Task: estimate the HSE06 hybrid DFT result for Zr3Au4Sn4 (I-42m).
Answer: theoretical min. direct gap 1.16 eV, theoretical E$_{gap}$ with SO coupling 0.58 eV and theoretical minimum direct band gap with spin-orbit coupling 1.08 eV

Task: estimate the GW (G₀W₀@r2SCAN) result for Sr$_3$CdPtO$_6$ (R$\bar{3}$c).
Answer: theoretical min. direct gap 4.18 eV, Z factor at the valence band edge 0.77, quasiparticle weight at the conduction band minimum 0.83, theoretical E$_{gap}$ with SO coupling 3.90 eV and theoretical minimum direct band gap with spin-orbit coupling 3.96 eV

Task: estimate the HSE06 hybrid DFT result for CrCl$_3$·6H$_2$O (R$\bar{3}$c).
Answer: theoretical min. direct gap 5.10 eV

Task: estimate the HSE06 hybrid DFT result for K2Ni3S4 (Fddd).
Answer: theoretical min. direct gap 2.45 eV and theoretical E$_{gap}$ with SO coupling 2.20 eV

Task: estimate the HSE06 hybrid DFT result for LaAuOSe (P4bm).
Answer: theoretical min. direct gap 2.04 eV, theoretical E$_{gap}$ with SO coupling 1.97 eV and theoretical minimum direct band gap with spin-orbit coupling 1.97 eV

Task: estimate the HSE06 hybrid DFT result for CaGeSe2 (Pm).
Answer: theoretical min. direct gap 1.14 eV and theoretical E$_{gap}$ with SO coupling 1.05 eV

Q: What does HSE06 hybrid DFT give for ZnNiFeO(PO4)2 (Pnma)?
A: The theoretical min. direct gap is 1.06 eV.

Task: estimate the r2SCAN+rVV10 result for Y2PbAt2 (R-3m).
Answer: theoretical min. direct gap 0.81 eV and theoretical E$_{gap}$ with SO coupling 0.00 eV

Q: What does HSE06 hybrid DFT give for RbInS$_2$ (I4/mcm)?
A: The theoretical min. direct gap is 3.28 eV and the theoretical E$_{gap}$ with SO coupling is 3.25 eV.

Task: estimate the HSE06 hybrid DFT result for C$_{13}$H$_{16}$O$_3$ (P2$_1$).
Answer: theoretical min. direct gap 5.50 eV and theoretical E$_{gap}$ with SO coupling 5.50 eV

Q: What does r2SCAN meta-GGA give for Na$_2$PdF$_5$ (C2/m)?
A: The theoretical min. direct gap is 1.24 eV.

Q: What does r2SCAN+rVV10 give for (C$_4$H$_6$O$_6$)(C$_4$H$_4$N$_2$) (P1)?
A: The theoretical min. direct gap is 3.22 eV.

Task: estimate the HSE06 hybrid DFT result for Ca$_4$PtO$_6$ (R$\bar{3}$c).
Answer: theoretical min. direct gap 4.20 eV, theoretical E$_{gap}$ with SO coupling 4.15 eV and theoretical minimum direct band gap with spin-orbit coupling 4.16 eV

Task: estimate the HSE06 hybrid DFT result for Tl$_3$Cu$_2$NiF$_9$ (P$\bar{3}$m1).
Answer: theoretical min. direct gap 2.44 eV

Q: What does HSE06 hybrid DFT give for C7H8O2S (P21/c)?
A: The theoretical min. direct gap is 5.20 eV and the theoretical E$_{gap}$ with SO coupling is 5.20 eV.

Q: What does GW (G₀W₀@r2SCAN) give for rock-salt strontium selenide (Fm$\bar{3}$m)?
A: The theoretical min. direct gap is 4.65 eV, the Z factor at the valence band edge is 0.79, the quasiparticle weight at the conduction band minimum is 0.82, the theoretical E$_{gap}$ with SO coupling is 3.88 eV and the theoretical minimum direct band gap with spin-orbit coupling is 4.52 eV.
In experiments on it, the smallest direct gap is 4.47 eV (NaCl type, single crystal, 2 K, direct gap at X point) and the band gap is 3.81 eV (NaCl structure, 2 K, indirect, X-Gamma).